Computed values

When B2 CoGa (space group Pm-3m) (-0.8% uniaxial strain along [111]) is calculated with WC, the average DOS within approximately ±0.2 eV of the Fermi level is 0.626 states/eV per atom and the average vF is 2.515 10⁵ m/s.
We ran r2SCAN on Hf2CN (space group P4/mmm) (+3% biaxial strain in the (100) plane) and found that its average DOS within approximately ±0.2 eV of the Fermi level is 0.223 states/eV per atom and its average vF is 9.104 10⁵ m/s.
We ran LDA on rutile TaO2 (space group P42/mnm) and found that its average DOS within approximately ±0.2 eV of the Fermi level is 0.399 states/eV per atom.
We ran PBE on Sn2Ni2Cu3Ag (space group Amm2) (at 12 GPa) and found that its average DOS within approximately ±0.2 eV of the Fermi level is 0.412 states/eV per atom.
We ran vdW-DF on AgPtTa3W3 (space group Pmmm) and found that its average DOS within approximately ±0.2 eV of the Fermi level is 0.823 states/eV per atom.
When Pd3Pt2Ge2Si3 (space group P3m1) (at 5 GPa) is calculated with r2SCAN, the average DOS within approximately ±0.2 eV of the Fermi level is 0.381 states/eV per atom.
We ran PBEsol on BiV6Sb (space group P-6m2) (+3% biaxial strain in the (11-20) plane) and found that its average DOS within approximately ±0.2 eV of the Fermi level is 0.827 states/eV per atom.
We ran r2SCAN on W2Zr2C3 (space group R3m) (+1% biaxial strain in the (0001) plane, other dimensions held) and found that its average DOS within approximately ±0.2 eV of the Fermi level is 0.436 states/eV per atom, its ΔE vs. the undeformed cell is 4.676 meV atom⁻¹ and its average in-plane stress (tensile positive) is 5.698 GPa.
We ran PBE+D3(BJ) on ordered Sn0.5Ge0.5 (space group Pmma) (+0.75% shear strain between [100] and [010]) (remark: doubtful) and found that its average DOS within approximately ±0.2 eV of the Fermi level is 0.099 states/eV per atom.
We ran PBE on AlTaB4 (space group Pmmm) and found that its average DOS within approximately ±0.2 eV of the Fermi level is 0.206 states/eV per atom, its G_VRH is 138.7 GPa and its aggregate Young's modulus Y (VRH) is 350.0 GPa.
When MoHfCl6 (space group P312) (at 3 GPa) is calculated with PBE, the average DOS within approximately ±0.2 eV of the Fermi level is 0.410 states/eV per atom, the spin polarization ratio near the Fermi energy is -100 % and the largest local magnetic moment (spin contribution) is 1.910 μB.
When Ni6CoMn (space group P4/mmm) (+1.6% biaxial strain in the (001) plane) is calculated with LDA, the average DOS within approximately ±0.2 eV of the Fermi level is 1.296 states/eV per atom, the spin polarization ratio near the Fermi energy is -56.28 % and the largest local magnetic moment (spin contribution) is 3.209 μB.
When CuGaInO4 (space group R3m) (+1.5% uniaxial strain along [11-20]) is calculated with r²SCAN+D4, the average DOS within approximately ±0.2 eV of the Fermi level is 0.121 states/eV per atom, the spin polarization ratio near the Fermi energy is -92.97 % and the largest local magnetic moment (spin contribution) is 0.673 μB.
We ran RPBE on AgIr2Ta (space group Fm-3m) (remark: doubtful) and found that its average DOS within approximately ±0.2 eV of the Fermi level is 0.237 states/eV per atom.
We ran WC on LiCaCuAl (space group F-43m) and found that its average DOS within approximately ±0.2 eV of the Fermi level is 0.610 states/eV per atom and its average vF is 4.136 10⁵ m/s.
When PtIr3Cu6 (space group P-6m2) (at 6 GPa) is calculated with LDA, the average DOS within approximately ±0.2 eV of the Fermi level is 0.863 states/eV per atom.